First-principles data

| crystal | space group | theory | remark | magnetic moment [Bohr magnetons per atom] |
|---|---|---|---|---|
| orthorhombic Ac₂Cu₂O₅ (actinium copper oxide) | Pbam | r2SCAN+U | - | 0.00 |
| tetragonal SiTeO₅ | I4̄ | r2SCAN+rVV10 | - | 0.00 |
| orthorhombic K₄CuSb₃ (potassium copper antimonide) | I2₁2₁2₁ | r²SCAN | - | 0.00 |
| triclinic BiGaO₃ (bismuth gallium oxide) | P1 | r²SCAN | - | 0.00 |
| monoclinic Y₂Pt₃Si (yttrium platinum silicide) | P2₁/m | r²SCAN | - | 0.00 |
| rhombohedral CaSiAs₂S₆ | R3̄ | r²SCAN | - | 0.00 |
| AlTiReO6 | Cmmm | r2SCAN+U | - | 0.00 |
| Mn2Al | I4/mmm | r²SCAN | - | 0.00 |
| ScZr3N5 | P21/m | r²SCAN | - | 0.00 |
| BaZn3O4 | C2221 | r²SCAN | - | 0.00 |
| tetragonal Mn₂NiCu intermetallic | I4/mmm | r²SCAN | - | 0.00 |
| orthorhombic ZnScMoS₄ (zinc scandium molybdenum sulfide) | Imma | r²SCAN | - | 0.00 |
| orthorhombic Hf₅B₂ (hafnium boride) | Cmc2₁ | r²SCAN | - | 0.00 |
| monoclinic MnCuZnP₂ (manganese copper zinc phosphide) | Cm | r2SCAN+rVV10 | - | 0.00 |
| rhombohedral Fe₂PdS₄ (iron palladium sulfide) | R3̄m | r2SCAN+rVV10 | the magnetic order is undecided | 0.55 |
| orthorhombic CaHgSn intermetallic | Pnma | r2SCAN+rVV10 | - | 0.00 |
| orthorhombic Ti₅SiSb₂ | Cmcm | r²SCAN | - | 0.00 |
| orthorhombic Li₈Mn₃Ti₄O₁₅ (lithium manganese titanium oxide) | Cmc2₁ | r2SCAN+U | - | 0.00 |
| orthorhombic Ti₄BN₂ | Cmcm | r²SCAN | - | 0.00 |
| cubic ScIrTe (scandium iridium telluride) | F4̄3m | r²SCAN | - | 0.00 |
| monoclinic ZnGaCN₃ | Cc | r2SCAN+rVV10 | - | 0.00 |
| tetragonal CuCoIn₂Se₅ (copper cobalt indium selenide) | I4̄2d | r2SCAN+rVV10 | - | 0.01 |
| hexagonal Fe₃GaGe₂ (iron gallium germanide) | P6/mmm | r²SCAN | - | 0.00 |
| cubic TaCrRu₂ intermetallic | Fm3̄m | r²SCAN | - | 0.00 |